DFT results

Task: estimate the transition-state theory with Eckart tunneling on CCSD(T)//ωB97X-D3(BJ) result for the gas-phase reaction SiH₂Cl₂ + CH₃OH → SiH₂ClOCH₃ + HCl (remark: the same calculation in ωB97M-V missed its lab check on rates; part of the path wasn't followed, so the barrier may be higher).
Answer: log10 of the rate constant in cm³ molecule⁻¹ s⁻¹ (100 °C, high-pressure limit) -20.5, log10 of the rate constant in cm³ molecule⁻¹ s⁻¹ (200 °C, high-pressure limit) -19.1, log10 of the rate constant in cm³ molecule⁻¹ s⁻¹ (300 °C, high-pressure limit) -18.2 and log10 of the rate constant in cm³ molecule⁻¹ s⁻¹ (400 °C, high-pressure limit) -17.6

Task: estimate the transition-state theory with Eckart tunneling on r2SCAN-D4//ωB97X-D3(BJ) result for the gas-phase silylation CoCp(CO)2 + SiH4 → Co(SiH3)(CO)2 + CpH (remark: not checked against measurements; needs a change of spin, so may be far slower).
Answer: log10 of the rate constant in cm³ molecule⁻¹ s⁻¹ (100 °C, triplet path, high-pressure limit) -38.5, log10 of the rate constant in cm³ molecule⁻¹ s⁻¹ (200 °C, triplet path, high-pressure limit) -31.5, log10 of the rate constant in cm³ molecule⁻¹ s⁻¹ (300 °C, triplet path, high-pressure limit) -27.1 and log10 of the rate constant in cm³ molecule⁻¹ s⁻¹ (400 °C, triplet path, high-pressure limit) -24.5